First-principles data

Formula, Symmetry, Case, experiment, Functional, Remark, Result
ordered In0.75Al0.25P0.75As0.25, Cm, "neutral F interstitial defect (F_i), 32-atom supercell, elemental reference states", -, HSE06, doubtful: it includes the strain energy of another functional's geometry, formation energy -1.91 eV
Hg4S2SeTe, Pmm2, "Cl substituting for Se, 1 in 4", -, HSE06, doubtful: it includes the strain energy of another functional's geometry, substitution energy E_sub 0.04 eV
La2YPt4Ga3, C222, "neutral Pt-site vacancy (V_Pt) (site 3 of 3), periodic cell with 30 atoms", -, PBEsol, -, average outward relaxation of the first-neighbor shell around the defect -0.012 Å; largest displacement of a host atom 0.203 Å
Cs4AuBr3, Cmmm, "neutral Br-site vacancy (V_Br) (site 2 of 2), 32-atom supercell, elemental reference states", -, SOGGA, doubtful: it includes the strain energy of another functional's geometry, formation energy 3.90 eV
GaGeSe, R-3m, "sheet, 2L", -, rVV10, -, VBM depth below vacuum 5.23 eV
AuCoS2, P2/c, "Pb substituting for Au, 1 in 8", -, HSE06, -, computed max. energy gap near EF 0.683 eV; computed HOMO-LUMO gap 0.000 eV
Hf2ZrSn2S10, Cm, -, -, SevenNet-0+D3(BJ) (machine-learned potential), -, ΔHf -1.22 eV/atom
(100)-oriented ordered Sc0.2In0.6Al0.2N surface, Imm2, 3.4-Å-thick slab, -, r2SCAN, -, surface energy γ 1.13 J/m²
ordered In0.5Al0.5P0.5Sb0.5, P1, -, -, EV93, -, computed max. energy gap near EF 0.384 eV; computed HOMO-LUMO gap 0.384 eV
Ir5ZnAl4, P4/mmm, "Ge substituting for Al (8-fold site), 1 in 16", -, r²SCAN+SOC, -, DOS within ~0.4 eV of EF 0.192 states/eV per atom
Ti5NbCN5, P3m1, -, -, PBEsol, -, DOS within ~0.4 eV of EF 0.370 states/eV per atom
(100)-oriented LaPd2SbP surface, P4/nmm, 6.7-Å-thick slab, -, r2SCAN, -, average nearest-neighbor distance 2.614 Å; slab thickness between the outermost nuclei 4.865 Å; minimum distance between any two atoms 2.306 Å
Zr2TiMoC4, R3m, "Ge substitutional on C (Ge_C) (next to 3 Mo and 3 Zr), 1/16 substitution", -, r²SCAN+SOC, "doubtful: the cell, or its vacuum, may be too small for this result", substitution energy E_sub 1.88 eV
(100)-oriented Tl5BiTe4 surface, C2/m, 9.6-Å-thick slab, -, r2SCAN, -, VBM depth below vacuum 3.92 eV
Ti2NbRuAl4, Pmmm, "W substituting for Nb, 1 in 4", -, r²SCAN+SOC, doubtful: it includes the strain energy of another functional's geometry, substitution energy E_sub 0.81 eV
TaPd, P4/mmm, "(110) surface, 7.9 Å film", -, LDA, doubtful: it includes the strain energy of another functional's geometry, surface energy γ 2.81 J/m²
MnFe2Al, Fm-3m, "vanadium substitutional on Mn, 1/8 substitution", -, PET-OMat-S (machine-learned potential), not the ground state, substitution energy E_sub -1.02 eV
Ta2NbSi2, P4/mbm, -, -, LDA, -, computed band gap Eg 0.00 eV
ordered NbMoS1.5Se2.5, Cm, "P substitutional on Se (P_Se) (site 1 of 5), 1/15 substitution", -, r²SCAN+rVV10, -, DOS within ~0.4 eV of EF 0.407 states/eV per atom
CdHgS2, Pmc21, "(010) surface, 14.3 Å film", -, Stillinger-Weber (force field), -, surface energy γ 0.58 J/m²
Li3VOF5, P1, "neutral F-site vacancy (v_F) (site 3 of 5), 30-atom supercell, elemental reference states", -, r2SCAN, -, formation energy 5.35 eV
MgB2C2, Pnnm, "neutral B-site vacancy (V_B), periodic cell with 60 atoms", -, PBEsol, -, net μ_spin per cell 1 Bohr magnetons; highest spin moment of any atom 0.174 Bohr magnetons
(11-20)-oriented ordered CsYS1.5Te0.5 surface, P3m1, 10.3-Å-thick slab, -, PBEsol, -, CBM depth below vacuum 2.23 eV
TiCr2O6, P-31m, -, -, r2SCAN, -, ρ 4.733 g/cc; average nearest-neighbor distance 1.914 Å; a-axis lattice constant 4.818 Å; lattice parameter c 4.326 Å; mean nearest-neighbour (NN) distance of chromium for a coordination number of 6 1.907 Å
(100)-oriented Mn2CoNi surface, I-4m2, 3.5-Å-thick slab, -, PBEsol, -, magnetic moment 2.58 μ_B/atom
cadmium telluride, -, "Ge substitutional on Cd (Ge_Cd), 1/16 substitution", "undoped CdTe (F-43m): band gap 1.4 eV (298 K, direct)", DD-RSH-CAM, -, computed max. energy gap near EF 1.330 eV; computed HOMO-LUMO gap 1.330 eV
Hf3Zr2C3N2, P1, "neutral Hf-on-Zr antisite (Hf_Zr) (site 1 of 2), periodic cell with 30 atoms", -, HSE06, -, DOS within ~0.4 eV of EF 0.182 states/eV per atom
ordered Sc0.25In0.5Ga0.25N, C2/m, -, -, LDA (VWN), -, computed band gap Eg 0.88 eV
K3PdH5, P4/mbm, "neutral H-site vacancy (V_H) (1-fold site), 36-atom supercell, elemental reference states", -, MACE-MPA-0+D3(BJ) (machine-learned potential), -, formation energy 0.99 eV
CaRuB, P4/nmm, "neutral Ru vacancy, 24-atom cell", -, r2SCAN, -, average outward relaxation of the first-neighbor shell around the defect 0.098 Å; largest displacement of a host atom 0.179 Å
Nb5Ni, -, "(010) film, thickness ≈ 13 Å, indexed as {110} in the underlying cubic cell, Ta substituted for the outermost Nb", -, PBEsol, -, work function 4.73 eV
Mg7Sb, P-6m2, "Ag substitutional on Mg (Ag_Mg) (site 2 of 3), 1/42 substitution", -, mBEEF, doubtful: it includes the strain energy of another functional's geometry, substitution energy E_sub -0.34 eV